Compound & System & Theory & Remark & ¹⁷O quadrupole coupling C_Q (eQV_zz/h) [MHz] & Asymmetry parameter of the nuclear quadrupole interaction \\
\hline
amorphous InGaZnO4 & O atom (bonded to 2 In, 1 Ga and 1 Zn; 2.85 Å from the defect) at an O vacancy holding two H (charge 0; as two H on metals; the missing O was bonded to 2 In and 1 Zn; nearest metals In at 2.0 Å, In at 2.4 Å, Zn at 3.2 Å, Ga at 3.3 Å and Ga at 3.6 Å) & DFT-r2SCAN & such values missed their lab check; a learned potential made the glass & -2.32 & 0.37 \\